First-principles data

Cmcm Sr3Sn2O7(100) on Pm-3m SrTiO3(110), fit 3 / r2SCAN+rVV10 / work of separation 1.01 J/m² / shortest distance across 1.81 Å / interface dipole -2.80 eV